- tetragonal ScZrTaO6 (space group P42nm, no. 102): PBEsol (remark: without LO-TO splitting) highest zone-center phonon 817 cm-1
- tetragonal Sr2Sc2Bi2S (space group I4/mmm, no. 139): PET-MAD-S 1.6 (machine-learned potential) (remark: without LO-TO splitting) highest zone-center phonon 446 cm-1
- HfTaNb2C4 (space group R3m): PBEsol (remark: without LO-TO splitting) highest zone-center phonon 691 cm-1
- rhombohedral TiZn6 (space group R-3m, no. 166): PBEsol (remark: without LO-TO splitting) highest zone-center phonon 262 cm-1